First-principles data

glassy InGaZnO4, Ga atom (bonded to 5 O; to 4 O without the defect; 3.17 Å from the defect) at an O vacancy (charge 0; the missing O was bonded to 2 Ga and 1 Zn; nearest metals Ga at 1.1 Å, Zn at 2.1 Å, Ga at 2.8 Å, Ga at 3.0 Å and Ga at 3.2 Å) by r2SCAN (remark: such values missed their lab check; a learned potential made the glass) => quadrupole coupling C_Q of ⁷¹Ga -12.4 MHz, field-gradient asymmetry η 0.28